According to r²SCAN+rVV10, glassy Hf–Zr–Ti–O (20 at.% Hf, 9.3 at.% Zr, 4 at.% Ti and 66.7 at.% O) (remark: a learned potential made the glass; this method failed its lab check; its conductivities tend to be low) has a 100 K thermal conductivity by the Allen-Feldman (AF) method of 0.421 W/(m·K), a 150 K thermal conductivity by the Allen-Feldman (AF) method of 0.598 W/(m·K), a 200 K thermal conductivity by the Allen-Feldman (AF) method of 0.733 W/(m·K), a 250 K thermal conductivity by the Allen-Feldman (AF) method of 0.831 W/(m·K), a 400 K thermal conductivity by the Allen-Feldman (AF) method of 0.989 W/(m·K) and a 500 K thermal conductivity by the Allen-Feldman (AF) method of 1.04 W/(m·K).

According to r²SCAN+rVV10, glassy Hf–W–Ge–Ti–O (16.2 at.% Hf, 8.5 at.% W, 3.7 at.% Ge, 2.1 at.% Ti and 69.5 at.% O) (remark: a learned potential made the glass; the cells have voids; this method failed its lab check; its conductivities tend to be low) has a 600 K thermal conductivity by the Allen-Feldman (AF) method of 0.716 W/(m·K).

At the r²SCAN+rVV10 level, glassy Si–Mg–O–N (33.9 at.% Si, 1.8 at.% Mg, 54.1 at.% O and 10.3 at.% N) (remark: a learned potential made the glass; the cells have voids; this method failed its lab check; its conductivities tend to be low) shows a 600 K thermal conductivity by the Allen-Feldman (AF) method of 1.18 W/(m·K).

At the r²SCAN+rVV10 level, glassy GeSe (atomic ratio Ge:Se = 11:89) (remark: a learned potential made the glass; this method failed its lab check; its conductivities tend to be low) shows a 600 K thermal conductivity by the Allen-Feldman (AF) method of 0.130 W/(m·K).

At the r²SCAN+rVV10 level, amorphous Si36La14Te50 oxide (remark: a learned potential made the glass; this method failed its lab check; its conductivities tend to be low) shows a 100 K thermal conductivity by the Allen-Feldman (AF) method of 0.311 W/(m·K), a 150 K thermal conductivity by the Allen-Feldman (AF) method of 0.398 W/(m·K), a 200 K thermal conductivity by the Allen-Feldman (AF) method of 0.455 W/(m·K), a 250 K thermal conductivity by the Allen-Feldman (AF) method of 0.494 W/(m·K), a 400 K thermal conductivity by the Allen-Feldman (AF) method of 0.560 W/(m·K) and a 500 K thermal conductivity by the Allen-Feldman (AF) method of 0.583 W/(m·K).

According to r²SCAN+rVV10, glassy Zr–La–O (30.8 at.% Zr, 3 at.% La and 66.2 at.% O) (remark: a learned potential made the glass; this method failed its lab check; its conductivities tend to be low) has a 600 K thermal conductivity by the Allen-Feldman (AF) method of 1.17 W/(m·K).

According to r²SCAN+rVV10, glassy GeTeSe (atomic ratio Ge:Te:Se = 20:72:8) (remark: a learned potential made the glass; this method failed its lab check; its conductivities tend to be low) has a 100 K thermal conductivity by the Allen-Feldman (AF) method of 0.121 W/(m·K), a 150 K thermal conductivity by the Allen-Feldman (AF) method of 0.125 W/(m·K), a 200 K thermal conductivity by the Allen-Feldman (AF) method of 0.127 W/(m·K), a 250 K thermal conductivity by the Allen-Feldman (AF) method of 0.128 W/(m·K), a 400 K thermal conductivity by the Allen-Feldman (AF) method of 0.129 W/(m·K) and a 500 K thermal conductivity by the Allen-Feldman (AF) method of 0.129 W/(m·K).

According to r²SCAN+rVV10, glassy GeTeSe (atomic ratio Ge:Te:Se = 26:34:40) (remark: a learned potential made the glass; this method failed its lab check; its conductivities tend to be low) has a 600 K thermal conductivity by the Allen-Feldman (AF) method of 0.134 W/(m·K).

According to r²SCAN+rVV10, amorphous In17Te75Se8 (remark: a learned potential made the glass; this method failed its lab check; its conductivities tend to be low) has a 100 K thermal conductivity by the Allen-Feldman (AF) method of 0.128 W/(m·K), a 150 K thermal conductivity by the Allen-Feldman (AF) method of 0.133 W/(m·K), a 200 K thermal conductivity by the Allen-Feldman (AF) method of 0.135 W/(m·K), a 250 K thermal conductivity by the Allen-Feldman (AF) method of 0.136 W/(m·K), a 400 K thermal conductivity by the Allen-Feldman (AF) method of 0.137 W/(m·K) and a 500 K thermal conductivity by the Allen-Feldman (AF) method of 0.137 W/(m·K).

At the r²SCAN+rVV10 level, glassy C:H (50 at.% C and 50 at.% H, 1.738 g/cc) (remark: a learned potential made the glass; this method failed its lab check; its conductivities tend to be low) shows a 600 K thermal conductivity by the Allen-Feldman (AF) method of 1.17 W/(m·K).

At the r²SCAN+rVV10 level, glassy Zr–Ti–Hf–O (18.3 at.% Zr, 8.3 at.% Ti, 6.7 at.% Hf and 66.7 at.% O) (remark: a learned potential made the glass; this method failed its lab check; its conductivities tend to be low) shows a 600 K thermal conductivity by the Allen-Feldman (AF) method of 1.19 W/(m·K).

At the r²SCAN+rVV10 level, glassy Si–Mg–O–N (35.5 at.% Si, 6.8 at.% Mg, 17.9 at.% O and 39.9 at.% N) (remark: a learned potential made the glass; this method failed its lab check; its conductivities tend to be low) shows a 600 K thermal conductivity by the Allen-Feldman (AF) method of 1.57 W/(m·K).

According to r²SCAN+rVV10, glassy Al–Sc–Si–O–N (27.9 at.% Al, 10.2 at.% Sc, 6.2 at.% Si, 27.8 at.% O and 27.8 at.% N) (remark: a learned potential made the glass; this method failed its lab check; its conductivities tend to be low) has a 100 K thermal conductivity by the Allen-Feldman (AF) method of 0.518 W/(m·K), a 150 K thermal conductivity by the Allen-Feldman (AF) method of 0.816 W/(m·K), a 200 K thermal conductivity by the Allen-Feldman (AF) method of 1.04 W/(m·K), a 250 K thermal conductivity by the Allen-Feldman (AF) method of 1.21 W/(m·K), a 400 K thermal conductivity by the Allen-Feldman (AF) method of 1.48 W/(m·K) and a 500 K thermal conductivity by the Allen-Feldman (AF) method of 1.57 W/(m·K).

According to r²SCAN+rVV10, amorphous Si93Ba7 oxynitride with 40% N (remark: a learned potential made the glass; this method failed its lab check; its conductivities tend to be low) has a 100 K thermal conductivity by the Allen-Feldman (AF) method of 0.383 W/(m·K), a 150 K thermal conductivity by the Allen-Feldman (AF) method of 0.580 W/(m·K), a 200 K thermal conductivity by the Allen-Feldman (AF) method of 0.727 W/(m·K), a 250 K thermal conductivity by the Allen-Feldman (AF) method of 0.837 W/(m·K), a 400 K thermal conductivity by the Allen-Feldman (AF) method of 1.04 W/(m·K) and a 500 K thermal conductivity by the Allen-Feldman (AF) method of 1.11 W/(m·K).

At the r²SCAN+rVV10 level, glassy Si–Y–Zr–O–N (20.1 at.% Si, 9.1 at.% Y, 8.7 at.% Zr, 43.4 at.% O and 18.6 at.% N) (remark: a learned potential made the glass; this method failed its lab check; its conductivities tend to be low) shows a 100 K thermal conductivity by the Allen-Feldman (AF) method of 0.404 W/(m·K), a 150 K thermal conductivity by the Allen-Feldman (AF) method of 0.560 W/(m·K), a 200 K thermal conductivity by the Allen-Feldman (AF) method of 0.671 W/(m·K), a 250 K thermal conductivity by the Allen-Feldman (AF) method of 0.750 W/(m·K), a 400 K thermal conductivity by the Allen-Feldman (AF) method of 0.887 W/(m·K) and a 500 K thermal conductivity by the Allen-Feldman (AF) method of 0.935 W/(m·K).

At the r²SCAN+rVV10 level, amorphous C51Si40N9 at 2.881 g/cm³ (remark: a learned potential made the glass; this method failed its lab check; its conductivities tend to be low) shows a 600 K thermal conductivity by the Allen-Feldman (AF) method of 1.63 W/(m·K).

At the r²SCAN+rVV10 level, glassy Si–Ge–O (21.7 at.% Si, 11.7 at.% Ge and 66.7 at.% O) (remark: a learned potential made the glass; this method failed its lab check; its conductivities tend to be low) shows a 600 K thermal conductivity by the Allen-Feldman (AF) method of 0.856 W/(m·K).

According to r²SCAN+rVV10, glassy Bi–Te–O (20.2 at.% Bi, 16.5 at.% Te and 63.3 at.% O) (remark: a learned potential made the glass; this method failed its lab check; its conductivities tend to be low) has a 100 K thermal conductivity by the Allen-Feldman (AF) method of 0.279 W/(m·K), a 150 K thermal conductivity by the Allen-Feldman (AF) method of 0.357 W/(m·K), a 200 K thermal conductivity by the Allen-Feldman (AF) method of 0.412 W/(m·K), a 250 K thermal conductivity by the Allen-Feldman (AF) method of 0.450 W/(m·K), a 400 K thermal conductivity by the Allen-Feldman (AF) method of 0.510 W/(m·K) and a 500 K thermal conductivity by the Allen-Feldman (AF) method of 0.529 W/(m·K).

At the r²SCAN+rVV10 level, glassy SiBN:H (17 at.% Si, 37 at.% B, 31 at.% N and 15 at.% H, 2.636 g/cc) (remark: a learned potential made the glass; this method failed its lab check; its conductivities tend to be low) shows a 100 K thermal conductivity by the Allen-Feldman (AF) method of 0.407 W/(m·K), a 150 K thermal conductivity by the Allen-Feldman (AF) method of 0.670 W/(m·K), a 200 K thermal conductivity by the Allen-Feldman (AF) method of 0.892 W/(m·K), a 250 K thermal conductivity by the Allen-Feldman (AF) method of 1.07 W/(m·K), a 400 K thermal conductivity by the Allen-Feldman (AF) method of 1.40 W/(m·K) and a 500 K thermal conductivity by the Allen-Feldman (AF) method of 1.53 W/(m·K).

At the r²SCAN+rVV10 level, glassy Ta–Ti–O (21.7 at.% Ta, 8 at.% Ti and 70.3 at.% O) (remark: a learned potential made the glass; this method failed its lab check; its conductivities tend to be low) shows a 600 K thermal conductivity by the Allen-Feldman (AF) method of 0.910 W/(m·K).

At the r²SCAN+rVV10 level, glassy Bi–Al–W–Te–O (13.9 at.% Bi, 7.5 at.% Al, 3.6 at.% W, 10.7 at.% Te and 64.3 at.% O) (remark: a learned potential made the glass; this method failed its lab check; its conductivities tend to be low) shows a 600 K thermal conductivity by the Allen-Feldman (AF) method of 0.539 W/(m·K).

At the r²SCAN+rVV10 level, glassy Si–Al–Y–O (13.4 at.% Si, 13.1 at.% Al, 10.8 at.% Y and 62.7 at.% O) (remark: a learned potential made the glass; this method failed its lab check; its conductivities tend to be low) shows a 100 K thermal conductivity by the Allen-Feldman (AF) method of 0.434 W/(m·K), a 150 K thermal conductivity by the Allen-Feldman (AF) method of 0.612 W/(m·K), a 200 K thermal conductivity by the Allen-Feldman (AF) method of 0.738 W/(m·K), a 250 K thermal conductivity by the Allen-Feldman (AF) method of 0.828 W/(m·K), a 400 K thermal conductivity by the Allen-Feldman (AF) method of 0.978 W/(m·K) and a 500 K thermal conductivity by the Allen-Feldman (AF) method of 1.03 W/(m·K).

At the r²SCAN+rVV10 level, glassy Si–Al–O–N (31.7 at.% Si, 4.7 at.% Al, 49.6 at.% O and 14 at.% N) (remark: a learned potential made the glass; this method failed its lab check; its conductivities tend to be low) shows a 600 K thermal conductivity by the Allen-Feldman (AF) method of 1.23 W/(m·K).

According to r²SCAN+rVV10, glassy Si–Zn–O (24.8 at.% Si, 12.8 at.% Zn and 62.4 at.% O) (remark: a learned potential made the glass; this method failed its lab check; its conductivities tend to be low) has a 100 K thermal conductivity by the Allen-Feldman (AF) method of 0.396 W/(m·K), a 150 K thermal conductivity by the Allen-Feldman (AF) method of 0.525 W/(m·K), a 200 K thermal conductivity by the Allen-Feldman (AF) method of 0.613 W/(m·K), a 250 K thermal conductivity by the Allen-Feldman (AF) method of 0.676 W/(m·K), a 400 K thermal conductivity by the Allen-Feldman (AF) method of 0.791 W/(m·K) and a 500 K thermal conductivity by the Allen-Feldman (AF) method of 0.833 W/(m·K).